Compound & Space group & Method & Result \\
\hline
Au2CsPuSb2 & P-3m1 & r²SCAN+rVV10 & centroid of the occupied Au 5d PDOS (EF = 0) -4.91 eV; 5s-projected electron count per Sb site in the occupied bands 1.6; centroid of the occupied Sb 5s PDOS (EF = 0) -9.37 eV; 5p-projected electron count per Sb site in the occupied bands 3.8; centroid of the occupied Sb 5p PDOS (EF = 0) -2.57 eV \\
CrNi3Pd4 & C2/m & DFT (r2SCAN) & centroid of the occupied Cr 3d PDOS (EF = 0) -1.89 eV; centroid of the occupied Ni 3d PDOS (EF = 0) -1.91 eV; centroid of the occupied Pd 4d PDOS (EF = 0) -3.28 eV \\
NpRbS3 & Pm-3m & r²SCAN+rVV10 & centroid of the occupied S 3p PDOS (EF = 0) -2.27 eV \\
As2CeLaO2Zn2 & P4mm & DFT (r2SCAN) & centroid of the occupied Ce 4f PDOS (EF = 0) -0.59 eV \\
Cs2RbMnH6 & I4/mmm & DFT (r2SCAN) & centroid of the occupied H 1s PDOS (EF = 0) -3.89 eV \\
As5Cu4U2 & I4/mmm & DFT (r2SCAN) & centroid of the occupied As 4s PDOS (EF = 0) -11.40 eV; 4p-projected electron count per As site in the occupied bands 3.6; centroid of the occupied As 4p PDOS (EF = 0) -3.63 eV \\
CoFe2Ni6Y3 & R-3m & DFT (r2SCAN) & centroid of the occupied Ni 3d PDOS (EF = 0) -2.16 eV \\